DFT (r2SCAN) predicts that a free-standing (111) nanofilm (thickness 0.67 nm) of Ir (space group Fm-3m) (thickness: 3 atomic layers, top-side adsorbate: ordered N at 7.8 atoms/nm², temperature: 300 K, transport direction: [1-21]) (remark: not checked against measurements; the adsorbed layer is unstable against desorbing as molecules) has a ballistic conductance per unit width at E − E_F = -0.2 eV of 12.4 G₀/nm, a ballistic conductance per unit width at E − E_F = -0.1 eV of 12.1 G₀/nm, a ballistic conductance per unit width at E − E_F = +0.1 eV of 11.1 G₀/nm and a ballistic conductance per unit width at E − E_F = +0.2 eV of 10.5 G₀/nm.
DFT (r2SCAN) predicts that a free-standing (111) nanofilm (thickness 0.62 nm) of Cu (space group Fm-3m) (thickness: 3 atomic layers, top-side adsorbate: ordered F at 9 atoms/nm², temperature: 300 K, transport direction: [10-1]) (remark: not checked against measurements) has a conductance per unit width in the ballistic limit of 6.28 G₀/nm, a ballistic conductance per unit cross-sectional area of 0.786 ×10¹⁵ S/m², a ballistic G/A as a fraction of the bulk value of 0.669, a CRTA conductivity divided by the bulk value at identical τ of 0.459 and a ballistic conductance normalized to the clean-film value in the same crystallographic direction of 0.603.
PBEsol on rescaled r²SCAN geometries gives a free-standing (110) nanofilm (thickness 1.9 nm) of Al1 Ru1 (space group Pm-3m) (thickness: 9 atomic layers, top-side adsorbate: ordered N at 7.9 atoms/nm², temperature: 300 K, transport direction: [1-10]) (remark: not checked against measurements) a conductance per unit width in the ballistic limit of 17.7 G₀/nm, a ballistic conductance per unit cross-sectional area of 0.724 ×10¹⁵ S/m², a ballistic G/A as a fraction of the bulk value of 0.529 and a CRTA conductivity divided by the bulk value at identical τ of 0.333.
PBEsol + non-self-consistent spin-orbit coupling on rescaled r²SCAN geometries gives a free-standing 0.84 nm thick (10-10) film of MoP (space group P-6m2) (6 atomic layers, unlike faces with the top one P-terminated, with 9.7 H atoms/nm² adsorbed in an ordered layer on the top face, 300 K, current along [1-210]) (remark: not checked against measurements) a conductance per unit width in the ballistic limit of 6.82 G₀/nm, a ballistic conductance per unit cross-sectional area of 0.633 ×10¹⁵ S/m², a ballistic G/A as a fraction of the bulk value of 1.01, a CRTA conductivity divided by the bulk value at identical τ of 0.589 and a ballistic conductance normalized to the clean-film value in the same crystallographic direction of 0.865.